Calculated properties

RuCl2(CO)2 adsorbed on Ru(0001) precovered with 4.9 I per nm², 1.02 nm² cell; r2SCAN+rVV10//rev-vdW-DF2 (remark: the same calculation in rev-vdW-DF2 missed its lab check on clean surfaces); formation energy referenced to solid Ru and gas-phase CH$_{4}$, H$_{2}$O, HCl and H$_{2}$ 2.22 eV